hybrid DFT (HSE06) run on c-silicon, Au_Si–H_i pair, charge -1, spin 1/2, about C1 symmetry, nucleus: Si with 3 Si at 2.31 to 2.36 Å, 1 Au at 2.43 Å and 1 H at 2.55 Å, 3.91 Å from the atom with the most spin finished: net spin on the atom (in its Voronoi cell) = 0.160 electrons, net s spin on the atom (in its PAW sphere) = 0.009 electrons, net p spin on the atom (in its PAW sphere) = 0.062 electrons, net d spin on the atom (in its PAW sphere) = 0.001 electrons